Q: What does the Bethe-Salpeter equation for an X-ray absorption spectrum (on r²SCAN's bands) give for monoclinic BiInS [C2/m, no. 12]?
A: The σ_abs at the first S K-edge XAS peak (BSE) is 0.28 Mb.

Q: What does r²SCAN+rVV10 give for BaIn2Ge2 [P-3m1]?
A: The mass per unit volume is 6.07 g cm⁻³, the energy relative to the most stable decomposition products is 0 meV/atom, the E_coh is 3.58 eV per atom and the total DOS at the Fermi energy is 0.07 per eV per atom.